Simulation summary

aluminum on hafnium's site in a stack of monoclinic HfO2(010) sandwiched between TiN(001) electrodes with 7.5 more oxygen atoms per nm², site in the monoclinic-phase HfO2 film with 7 O bonds, 8.5 Å from the electrode's outermost plane at interface 1, 9.4×10¹³ cm⁻²
functional: r2SCAN
remark: one site in one model
charge state at the electrode's Fermi level: -1 e
number of Bader electrons that the electrode gains from the defect: -0.36
Bader charge of the Al atom: 2.60 e
length of the Al atom's shortest bond, to O: 1.870 Å